compound & system & method & remark & C_Q (e²qQ/h) of ¹⁷O [MHz] & electric field gradient asymmetry parameter \\
\hline
reduced-density amorphous InGaZnO$_4$ (ρ = 5.53 g cm⁻³) & O atom (bonded to 1 In, 1 Ga and 1 Zn at 1.83 to 2.06 Å), melt-quench model no. 3, without defects & r²SCAN & such values missed their lab check; a learned potential made the glass & 5.47 & 0.54 \\